Relaxed structures from a DFT study of these cases:
- As in place of one Al atom in the top plane of the Al-terminated NiAl(100) surface
- As in place of one Al atom 2.9 Å below the Al-terminated NiAl(100) surface
- As in place of one Al atom 5.7 Å below the Al-terminated NiAl(100) surface

They can include metastable forms, forms that only their symmetry keeps from distorting, and reference structures, such as a clean host or a free molecule. Many lattices were held, and may come from another functional. Learned potentials proposed many of the starting structures, and made any amorphous part.

A slab (39 Al, 1 As and 32 Ni atoms), relaxed in rev-vdW-DF2 with the first 24 atoms held:
72
Lattice="8.1419 0 0 0 8.1419 0 0 0 25" pbc="T T F"
Al 2.035 0 5.5
Al 6.106 0 5.5
Al 0 2.035 5.5
Al 4.071 2.035 5.5
Al 2.035 4.071 5.5
Al 6.106 4.071 5.5
Al 0 6.106 5.5
Al 4.071 6.106 5.5
Ni 0 0 6.939
Ni 4.071 0 6.939
Ni 2.035 2.035 6.939
Ni 6.106 2.035 6.939
Ni 0 4.071 6.939
Ni 4.071 4.071 6.939
Ni 2.035 6.106 6.939
Ni 6.106 6.106 6.939
Al 2.035 0 8.379
Al 6.106 0 8.379
Al 0 2.035 8.379
Al 4.071 2.035 8.379
Al 2.035 4.071 8.379
Al 6.106 4.071 8.379
Al 0 6.106 8.379
Al 4.071 6.106 8.379
Ni 2.03 2.035 9.836
Ni 6.111 2.035 9.836
Ni 0 4.074 9.835
Ni 4.071 4.076 9.836
Ni 2.033 6.106 9.835
Ni 6.109 6.106 9.835
Ni 0 8.139 9.835
Ni 4.071 8.137 9.836
Al 4.071 2.036 11.25
Al 0 2.035 11.262
Al 2.033 4.074 11.26
Al 6.109 4.074 11.26
Al 0 6.106 11.26
Al 4.071 6.107 11.262
Al 2.033 8.139 11.259
Al 6.109 8.139 11.259
Ni 2.032 2.035 12.664
Ni 6.109 2.035 12.665
Ni 0 4.075 12.7
Ni 4.071 4.075 12.665
Ni 2.031 6.106 12.7
Ni 6.111 6.107 12.699
Ni 0 8.137 12.699
Ni 4.071 8.139 12.664
Al 2.041 0.005 14.121
Al 6.101 0.005 14.121
Al -0.001 2.035 14.142
Al 4.07 2.036 14.103
Al 2.04 4.066 14.121
Al 6.101 4.067 14.121
Al 0 6.106 14.139
Al 4.071 6.107 14.143
Ni 4.071 0.014 15.585
Ni 2.045 2.035 15.584
Ni 6.093 2.036 15.582
Ni -0.001 4.093 15.627
Ni 4.071 4.061 15.583
Ni 2.012 6.106 15.627
Ni 6.133 6.107 15.63
Ni 0 8.114 15.628
Al 2.06 0.025 16.973
Al 6.082 0.027 16.974
Al 4.07 2.038 16.974
Al 8.14 2.034 16.982
Al 2.059 4.047 16.972
Al 6.082 4.046 16.973
Al 4.072 6.108 16.982
As 0.002 6.103 17.148

A slab (39 Al, 1 As and 32 Ni atoms), relaxed in rev-vdW-DF2 with the first 24 atoms held:
72
Lattice="8.1419 0 0 0 8.1419 0 0 0 25" pbc="T T F"
Al 2.035 0 5.5
Al 6.106 0 5.5
Al 0 2.035 5.5
Al 4.071 2.035 5.5
Al 2.035 4.071 5.5
Al 6.106 4.071 5.5
Al 0 6.106 5.5
Al 4.071 6.106 5.5
Ni 0 0 6.939
Ni 4.071 0 6.939
Ni 2.035 2.035 6.939
Ni 6.106 2.035 6.939
Ni 0 4.071 6.939
Ni 4.071 4.071 6.939
Ni 2.035 6.106 6.939
Ni 6.106 6.106 6.939
Al 2.035 0 8.379
Al 6.106 0 8.379
Al 0 2.035 8.379
Al 4.071 2.035 8.379
Al 2.035 4.071 8.379
Al 6.106 4.071 8.379
Al 0 6.106 8.379
Al 4.071 6.106 8.379
Ni 0 0 9.819
Ni 2.029 2.033 9.837
Ni 6.113 2.033 9.837
Ni 0 4.074 9.833
Ni 4.071 4.072 9.849
Ni 2.029 6.11 9.841
Ni 6.113 6.11 9.841
Ni 4.071 8.139 9.833
Al 2.024 0.001 11.269
Al 6.118 0.001 11.269
Al 0 2.033 11.275
Al 4.071 2.03 11.258
Al 2.024 4.073 11.266
Al 6.118 4.074 11.266
Al 0 6.115 11.281
Al 4.071 6.11 11.264
Ni 4.071 4.064 12.648
Ni 0 0.004 12.734
Ni 4.071 0.004 12.674
Ni 2.033 2.026 12.691
Ni 6.109 2.026 12.691
Ni 0 4.076 12.714
Ni 2.026 6.12 12.699
Ni 6.116 6.12 12.699
Al 4.071 2.006 14.134
Al 2.027 4.064 14.119
Al 6.115 4.064 14.119
Al 4.071 6.12 14.122
Al 2.047 0.006 14.165
Al 6.095 0.006 14.165
Al 0 2.053 14.179
Al 0 6.123 14.234
Ni 4.071 4.051 15.495
Ni 0 0.06 15.611
Ni 2.05 2.033 15.637
Ni 6.092 2.033 15.637
Ni 0 4.106 15.637
Ni 2.092 6.088 15.564
Ni 6.05 6.088 15.564
Ni 4.071 8.112 15.762
Al 4.071 2.081 16.973
Al 2.049 4.115 16.953
Al 6.092 4.115 16.953
Al 4.071 6.02 17.005
Al 1.991 8.055 17.013
Al 6.152 8.055 17.013
Al 0 2.18 17.076
As 0 0.201 18.508

A slab (39 Al, 1 As and 32 Ni atoms), relaxed in rev-vdW-DF2 with the first 24 atoms held:
72
Lattice="8.1419 0 0 0 8.1419 0 0 0 25" pbc="T T F"
Al 2.035 0 5.5
Al 6.106 0 5.5
Al 0 2.035 5.5
Al 4.071 2.035 5.5
Al 2.035 4.071 5.5
Al 6.106 4.071 5.5
Al 0 6.106 5.5
Al 4.071 6.106 5.5
Ni 0 0 6.939
Ni 4.071 0 6.939
Ni 2.035 2.035 6.939
Ni 6.106 2.035 6.939
Ni 0 4.071 6.939
Ni 4.071 4.071 6.939
Ni 2.035 6.106 6.939
Ni 6.106 6.106 6.939
Al 2.035 0 8.379
Al 6.106 0 8.379
Al 0 2.035 8.379
Al 4.071 2.035 8.379
Al 2.035 4.071 8.379
Al 6.106 4.071 8.379
Al 0 6.106 8.379
Al 4.071 6.106 8.379
Ni 4.071 0.004 9.837
Ni 2.039 2.035 9.832
Ni 6.103 2.035 9.832
Ni 0 4.074 9.832
Ni 4.071 4.066 9.837
Ni 2.032 6.106 9.837
Ni 6.111 6.106 9.837
Ni 0 8.138 9.832
Al 0 2.035 11.22
Al 2.033 0.003 11.259
Al 6.109 0.003 11.258
Al 4.071 2.035 11.266
Al 2.033 4.068 11.258
Al 6.109 4.068 11.258
Al 0 6.107 11.265
Al 4.072 6.105 11.252
Ni 2.036 2.035 12.699
Ni 6.104 2.035 12.698
Ni -0.001 4.075 12.697
Ni 4.071 4.076 12.671
Ni 2.042 6.106 12.668
Ni 6.1 6.105 12.67
Ni 0 8.141 12.699
Ni 4.071 8.134 12.669
Al 4.07 2.032 14.138
As 8.137 2.041 14.14
Al 2.073 4.113 14.14
Al 6.068 4.11 14.141
Al 0.001 6.108 14.138
Al 4.071 6.104 14.139
Al 2.077 8.099 14.138
Al 6.065 8.101 14.14
Ni 2.053 2.035 15.603
Ni 6.075 2.033 15.62
Ni 0 4.106 15.626
Ni 4.069 4.071 15.649
Ni 0 8.127 15.605
Ni 2.045 6.107 15.658
Ni 6.103 6.105 15.654
Ni 4.07 8.128 15.657
Al 2.022 0.015 17.004
Al 6.119 0.009 17.004
Al 4.06 2.03 17.01
Al 8.139 2.038 17.043
Al 2.026 4.057 17.004
Al 6.113 4.058 17.003
Al 0.002 6.119 17.01
Al 4.073 6.099 17.005

A slab (39 Al, 1 As and 32 Ni atoms), relaxed in rev-vdW-DF2 with the first 24 atoms held:
72
Lattice="8.1419 0 0 0 8.1419 0 0 0 25" pbc="T T F"
Al 2.035 0 5.5
Al 6.106 0 5.5
Al 0 2.035 5.5
Al 4.071 2.035 5.5
Al 2.035 4.071 5.5
Al 6.106 4.071 5.5
Al 0 6.106 5.5
Al 4.071 6.106 5.5
Ni 0 0 6.939
Ni 4.071 0 6.939
Ni 2.035 2.035 6.939
Ni 6.106 2.035 6.939
Ni 0 4.071 6.939
Ni 4.071 4.071 6.939
Ni 2.035 6.106 6.939
Ni 6.106 6.106 6.939
Al 2.035 0 8.379
Al 6.106 0 8.379
Al 0 2.035 8.379
Al 4.071 2.035 8.379
Al 2.035 4.071 8.379
Al 6.106 4.071 8.379
Al 0 6.106 8.379
Al 4.071 6.106 8.379
Ni 2.035 2.034 9.83
Ni 4.073 4.071 9.83
Ni 8.14 4.071 9.83
Ni 2.035 6.108 9.83
Ni 4.076 0 9.854
Ni 8.137 0 9.854
Ni 6.106 2.031 9.854
Ni 6.106 6.111 9.854
Al 2.036 0 11.265
As 6.107 0 11.261
Al 0.037 2.073 11.263
Al 4.034 2.074 11.263
Al 2.035 4.071 11.264
Al 6.106 4.071 11.265
Al 0.037 6.068 11.263
Al 4.033 6.068 11.262
Ni 4.089 0 12.671
Ni 8.125 0 12.671
Ni 2.036 2.033 12.698
Ni 6.107 2.018 12.671
Ni 4.074 4.071 12.699
Ni 8.139 4.071 12.699
Ni 2.035 6.109 12.698
Ni 6.106 6.124 12.671
Al 2.037 0 14.128
Al 4.079 2.029 14.139
Al 8.135 2.029 14.139
Al 2.035 4.071 14.135
Al 6.106 4.071 14.129
Al 4.078 6.114 14.139
Al 8.134 6.113 14.139
Al 6.107 0 14.194
Ni 2.037 2.033 15.609
Ni 4.072 4.072 15.609
Ni 8.139 4.071 15.61
Ni 2.034 6.109 15.609
Ni 0.001 0 15.653
Ni 4.072 0.001 15.656
Ni 6.108 2.036 15.654
Ni 6.105 6.108 15.656
Al 2.036 0 16.986
Al 6.109 0.001 17.021
Al 0.014 2.048 16.992
Al 4.059 2.049 16.993
Al 2.035 4.071 16.989
Al 6.106 4.071 16.986
Al 0.012 6.094 16.992
Al 4.056 6.094 16.992
